Simulation summary

Within r²SCAN, Os7Ga12Al12 (space group Pm-3, cubic) is found to have a magnetic moment of 0.00 Bohr magnetons per atom. Within r2SCAN+rVV10, Sb2SeS2 (space group R3m, rhombohedral) is found to have a magnetic moment of 0.00 Bohr magnetons per atom. Within r²SCAN, luzonite-type InGa3As4 is found to have a magnetic moment of 0.00 Bohr magnetons per atom. Cu6HfTaTe7I (space group Cm, monoclinic) was studied in r2SCAN+rVV10, where its magnetic moment equals 0.00 Bohr magnetons per atom. Within r²SCAN, Li4ReO5 (space group I4/m) is found to have a magnetic moment of 0.00 Bohr magnetons per atom. LiCdIn3As4 (space group P-4m2, tetragonal) was studied in r2SCAN+rVV10, where its magnetic moment equals 0.00 Bohr magnetons per atom. Within r2SCAN+rVV10, As2TeS2 (space group Pnn2, orthorhombic) is found to have a magnetic moment of 0.00 Bohr magnetons per atom. Bi8SiF6 (space group P422, tetragonal) was studied in r²SCAN, where its magnetic moment equals 0.00 Bohr magnetons per atom. Within r²SCAN, Li2BaY2Sc2Te6 (space group R-3m, rhombohedral) is found to have a magnetic moment of 0.00 Bohr magnetons per atom. Sr3Sc4O9 (space group R3, rhombohedral) was studied in r²SCAN, where its magnetic moment equals 0.00 Bohr magnetons per atom. KNaLiAs (space group P-3m1) was studied in r²SCAN, where its magnetic moment equals 0.00 Bohr magnetons per atom. Be4SiO6 (space group C222, orthorhombic) was studied in r²SCAN, where its magnetic moment equals 0.00 Bohr magnetons per atom. Ca2YS3 (space group P-3m1, trigonal) was studied in r²SCAN, where its magnetic moment equals 0.00 Bohr magnetons per atom. Within r2SCAN+U, Ni4Ta2O9 (space group P-3c1, trigonal) is found to have a magnetic moment of 0.00 Bohr magnetons per atom. Within r2SCANh, Ni9MnTi6O24 (space group R3, rhombohedral) (remark: the magnetic order is undecided) is found to have a magnetic moment of 0.23 Bohr magnetons per atom. Sr2ThSi2O8 (space group R-3m, rhombohedral) was studied in r2SCAN+rVV10, where its magnetic moment equals 0.00 Bohr magnetons per atom. Ca2Ti3O8 (space group Cmmm) was studied in r2SCAN+rVV10, where its magnetic moment equals 0.00 Bohr magnetons per atom. Within r2SCAN+rVV10, BiSb3Te6 (space group C2/m, monoclinic) is found to have a magnetic moment of 0.00 Bohr magnetons per atom. BaBi3O4SeBr (space group P4/nmm) was studied in r²SCAN, where its magnetic moment equals 0.00 Bohr magnetons per atom. CoGa3 (space group P42/mnm, tetragonal) was studied in r²SCAN, where its magnetic moment equals 0.00 Bohr magnetons per atom. Ca2Mg6SnP6 (space group R-3, rhombohedral) was studied in r²SCAN, where its magnetic moment equals 0.00 Bohr magnetons per atom. Zn2GeO4 (space group I-42d) was studied in r²SCAN, where its magnetic moment equals 0.00 Bohr magnetons per atom. Within r²SCAN, CsRbGa2TaO5(AsO4) (space group P21) is found to have a magnetic moment of 0.00 Bohr magnetons per atom. Within r²SCAN, Mg3ZrNi8Ga3Ge (space group Pm-3m, cubic) (remark: the magnetic order is undecided) is found to have a magnetic moment of 0.00 Bohr magnetons per atom.